DFT results

We ran PET-OMat-S (machine-learned potential) on Nb4AsP3 (space group C2, monoclinic) and found that its ΔEf is -0.89 eV/atom.